Calculated properties

When Cl4 Fr1 K3 [#65] is calculated with r²SCAN+SOC, the mean electron effective mass is 0.43 electron masses.
When Sn2HfSiO8 [Cmmm] is calculated with r²SCAN, the mean electron effective mass is 0.32 electron masses.
We ran HSE on lutetium orthotantalate (LuTaO4) [#88] (remark: doubtful) and found that its mean electron effective mass is 1.91 electron masses.
We ran TASK on Cd6 S3 Se2 Te1 [#156] and found that its mean electron effective mass is 0.18 electron masses.
When Be2Cd3Se5 [R3m] is calculated with LAK, the mean electron effective mass is 0.19 electron masses.
We ran GGA-PBEsol on Ir1 O4 Ta1 [#109] and found that its mean electron effective mass is 1.44 electron masses.
We ran r²SCAN on Hf1 In1 Li1 Pt1 [#216] and found that its mean electron effective mass is 1.26 electron masses.
We ran r²SCAN on Cl1 Cs1 Li2 Se1 [#107] (remark: doubtful) and found that its mean electron effective mass is 0.41 electron masses.